First-principles data

| formula | symmetry | case | method | average linear-response Hubbard U (r2SCAN) [eV] | mean linear-response V (metal–ligand, r2SCAN) [eV] |
|---|---|---|---|---|---|
| FeNiO$_{5}$P | C2/c, monoclinic | element: Ni | r2SCAN+U+V | 7.02 | 0.98 |
| perovskite F$_{3}$KNi | Pm$\bar{3}$m, cubic | element: Ni | r2SCAN+U+V | 6.58 | 1.31 |
| Br$_{2}$Fe | Pnma, orthorhombic | element: Fe | r2SCAN+U+V | 4.75 | 0.00 |
| CrMnSe$_{3}$V | Cc, monoclinic | element: Cr | r2SCAN+U+V | 5.78 | 0.23 |
| La2NiO4 | I4/mmm | element: Ni | r2SCAN+U+V | 7.31 | 0.78 |
| Na3Fe2O6 | C2 | element: Fe | r2SCAN+U+V | 6.86 | 1.29 |
| CuF$_{6}$Mn$_{2}$ | C2/m, monoclinic | element: Cu | r2SCAN+U+V | 6.54 | 1.00 |
| LuO$_{3}$V | Pnma, orthorhombic | element: V | r2SCAN+U+V | 5.59 | 0.85 |
| CrClF2 | I41/amd | element: Cr | r2SCAN+U+V | 5.57 | 1.06 |
| F$_{6}$RuV | P$\bar{1}$, triclinic | element: V | r2SCAN+U+V | 5.77 | 1.51 |
| CrFeN$_{4}$Sc$_{2}$ | C2, monoclinic | element: Fe | r2SCAN+U+V | 5.24 | 0.63 |
| trirutile F$_{6}$Fe$_{2}$Li | P4$_{2}$nm, tetragonal | element: Fe | r2SCAN+U+V | 5.03 | 0.86 |
| CrSbSe$_{3}$ | Pnma, orthorhombic | element: Cr | r2SCAN+U+V | 5.99 | 0.48 |
| FeHO$_{2}$ | Cmc2$_{1}$, orthorhombic | element: Fe | r2SCAN+U+V | 5.35 | 0.99 |
| β-MnS | F-43m | element: Mn | r2SCAN+U+V | 5.60 | 0.31 |
| Cl$_{2}$Cu | I$\bar{4}$2d, tetragonal | element: Cu | r2SCAN+U+V | 5.53 | 0.12 |